Computed values

## Te$_{5}$S [C2, no. 5]
r²SCAN+rVV10 results
heat of formation: 0.03 eV atom⁻¹

## Ti$_{3}$B$_{4}$N [R$\bar{3}$m, no. 166]
r²SCAN results
heat of formation: -1.27 eV atom⁻¹

## SrCuTeF [P4/nmm, no. 129]
r²SCAN results
heat of formation: -2.12 eV atom⁻¹

## Na2TlW2Mo2O12 [Cm]
r²SCAN results
heat of formation: -2.07 eV atom⁻¹

## Pb$_{3}$BiTe$_{2}$ [P$\bar{3}$m1, no. 164]
r²SCAN+rVV10 results
heat of formation: -0.23 eV atom⁻¹

## Sr$_{4}$Pt$_{6}$O$_{19}$ [I23, no. 197]
PBEsol results
heat of formation: -1.28 eV atom⁻¹

## LiBaAsSe$_{3}$ [P$\bar{3}$, no. 147]
r²SCAN+D3 results
heat of formation: -1.22 eV atom⁻¹

## HfO2 [Pnma]
PBE0 results
heat of formation: -3.54 eV atom⁻¹
lab value: HfO2 (monoclinic, P21/c): formation enthalpy = -1113 kJ/mol (298 K)